r2SCAN run on ScZr5Rh6 (Cmmm) finished: nearest-neighbour Zr–Rh distance = 2.82 Å, nearest-neighbour Sc–Rh distance = 2.84 Å